We ran r2SCAN meta-GGA on spinel iron(II) orthogermanate and found that its density is 5.60 g/cm³, its energy above competing phases is 64 meV/atom, its cohesive energy is 5.06 eV/atom and its states at Fermi level is 0.26 per eV per atom. Experimentally, Fe2GeO4 (Fd-3m) has a density of 5.55 g/cm³ (spinel).
When Hg3 S4 Tl2 (Ibam) is calculated with r2SCAN+rVV10, the density is 8.16 g/cm³, the energy above competing phases is 30 meV/atom and the cohesive energy is 2.42 eV/atom.
When CuInTe2 (I-42d) is calculated with DFT (PBE), the density is 5.75 g/cm³, the energy above competing phases is -40 meV/atom, the cohesive energy is 2.94 eV/atom and the states at Fermi level is 0.00 per eV per atom. Measurements on it find a density of 6.1 g/cm³ (chalcopyrite) and a cohesive energy of 2.78 eV per atom (heat of atomization).
When Cs2 F4 Pd1 (C2/m) is calculated with r2SCAN+rVV10, the computed band gap is 2.56 eV.
When pyroxmangite (manganese(II) metasilicate) is calculated with r2SCAN+U, the density is 3.75 g/cm³ and the energy above competing phases is -5 meV/atom. Measurements on MnSiO3 (rhodonite, triclinic, P-1) find a density of 3.72 g/cm³.
When Ca2 O6 Si1 Te1 (Cmc21) is calculated with r2SCAN meta-GGA, the volume is 13.9 Å³ per atom.
We ran BEEF-vdW against the same mixture on Cu4 K1 S3 (P4/mmm) (compare: mixture) and found that its energy in BEEF-vdW above the mixture of its competing phases is 35 meV per atom.
When Li6 Lu1 Sb3 (R-3m) is calculated with r2SCAN+rVV10, the density is 5.05 g/cm³, the energy above competing phases is 5 meV/atom and the cohesive energy is 3.10 eV/atom.
We ran r2SCAN meta-GGA on USbSe (P4/nmm) and found that its density is 9.22 g/cm³, its energy above competing phases is -95 meV/atom, its cohesive energy is 4.73 eV/atom and its states at Fermi level is 0.60 per eV per atom.
We ran r2SCAN+rVV10 on Cl4 N2 Zn1 Zr2 (R-3m) and found that its volume is 18.6 Å³ per atom.
We ran AFQMC on cohesion (with the RPA's size correction) on perovskite strontium metagermanate and found that its cohesive energy by AFQMC is 5.27 eV per atom and its share of the cohesive energy that comes from correlation is 40 %.
When Cs4Cd2I3Br5 (P1) is calculated with HSE06 hybrid DFT, the computed band gap is 4.34 eV.